First-principles data

Compound	Space group	Functional	Remark	E_mix (ref. SnSiTe₃ and PbSiTe₃, both P3̄1m) [meV atom⁻¹]
SnPbSi2Te6	P312	HSEsol	doubtful: it includes the strain energy of another functional's geometry	-23.52